Simulation summary

- ordered PdSi0.75Ge0.25 in Pm, #6: r2SCAN density of states N(E) averaged over approximately EF ± 0.2 eV 0.231 states/eV per atom
- CaFeBiHfO6 in R3, #146: HSE06 (remark: not the ground state) atomic volume 13.3 Å³ per atom
- V3Re5 in P4/mmm: PET-OMat-S (machine-learned potential) min. optical phonon freq. at Γ (imag. as negative) 71.76 cm⁻¹
- GaAlBP3 in P3m1, #156, +0.75% biaxial strain in the (0001) plane: DSH calculated band-gap energy 1.81 eV
- Nb2CSeTe in Cm, #8: vdW-DF2 calculated band-gap energy 0.00 eV
- Ru3IrNi2 in P3m1, #156: BEEF-vdW formation enthalpy 0.05 eV/atom
- B2AsSb in R3m, +2.4% biaxial strain in the (0001) plane: r2SCAN strain energy per atom 16.33 meV per atom, mean in-plane stress (negative in compression) 6.553 GPa
- ordered Mg0.25Hg0.5Zn0.25Te in Pmm2, #25: r2SCAN formation enthalpy -0.49 eV/atom
- Na2CaSnSTe3 in Cm, +2% biaxial strain in the (100) plane: r2SCAN atomic volume 38.0 Å³ per atom
- MgGa2Se2Te2 in C2, #5: PET-OMAD-S (machine-learned potential) formation enthalpy -0.59 eV/atom
- ScPdCu3Ni in R3m: PET-OMat-S (machine-learned potential) atomic volume 13.5 Å³ per atom
- YIn2S3 in P-3m1, #164, on the lattice of YSc2S3: r2SCAN min. optical phonon freq. at Γ (imag. as negative) 101.8 cm⁻¹
- BaMg2As2 in Fddd, #70: GLLB-SC calculated lowest direct bandgap 2.098 eV
- La3ScS4 in Cmmm, #65: HSE06 (remark: doubtful: it includes the strain energy of another functional's geometry) formation enthalpy -2.22 eV/atom
- GaIn4P2As3 in I-4m2: B3LYP calculated lowest direct bandgap 0.638 eV
- TeAsCl in P63mc, #186: HSE06+D3 calculated band-gap energy 1.80 eV
- Cd2PbZnSTe3 in Amm2, on the lattice of Cd2HgZnSTe3: r2SCAN mean distance to the closest neighbouring atom 2.656 Å, mean distance d_avg of the 4 nearest atoms from the Pb site 2.970 Å
- Sc2AsSe in P4/mmm, #123: r2SCAN atomic volume 20.5 Å³ per atom
- BeZnS2 in P-4m2, +3% uniaxial strain along [001]: r2SCAN strain energy per atom 4.002 meV per atom, axial stress under uniaxial loading (tensile positive) 2.782 GPa
- ZrAuCuSn in F-43m, #216: MACE-MPA-0 (machine-learned potential) atomic volume 18.8 Å³ per atom
- Zr5Ag in P4/mmm: PBEsol atomic volume 21.3 Å³ per atom
- ZrPt6Si4 in P-6m2, #187: HSE06 atomic volume 15.1 Å³ per atom
- Na2LiZr3Rh3Sn3 in Imm2, #44: MACE-MPA-0 (machine-learned potential) G_Hill 55.79 GPa, Hill-averaged Young's modulus 143.9 GPa, highest Gamma-point phonon wavenumber of the calculated cell 431.4 cm⁻¹, enthalpy of mixing ΔH_mix from the F-43m end members LiZrRhSn and NaZrRhSn 3.585 meV per atom, Poisson's ratio (Hill) 0.290, speed of sound (longitudinal, polycrystalline) 4.939 km/s
- Sr2TlTaO6 in Fm-3m, #225: HSE06 min. optical phonon freq. at Γ (imag. as negative) -189.7 cm⁻¹
- Hf2Zr2N3 in I4/mmm, on the lattice of Hf2Nb2N3: optB86b-vdW density of states N(E) averaged over approximately EF ± 0.2 eV 0.486 states/eV per atom
- V6PtNi in Pm-3, #200: HSE12 calculated band-gap energy 0.00 eV
- Sc2ZnAl in P4/mmm, +3% biaxial strain in the (110) plane: r2SCAN (remark: without LO-TO splitting) highest phonon wavenumber at q = 0 (without LO–TO splitting) 269 cm⁻¹
- ordered AlSb0.6As0.4 in Cm, #8: MACE-MPA-0 (machine-learned potential) atomic volume 27.0 Å³ per atom
- Pb3SnTi2O9 in P4mm, #99: r2SCAN electron band mass 0.59 m_0
- RbMg2BO3Br2 in R32: PBEsol atomic volume 24.0 Å³ per atom
- Co4CuAgAl4 in Pm, #6: PBEsol net spin moment 0.31 Bohr magnetons per atom
- Ba2RuRhPb2 in P-4m2, #115: r2SCAN bulk modulus 36 GPa